Simulation summary

crystal; space group; case; functional; result
Co5InAl4; P4/mmm; -; r²SCAN; formation energy -0.37 eV/atom
Mg2CoBr6; P-31m; sheet, 2 layers; HSEsol; ionization potential 7.83 eV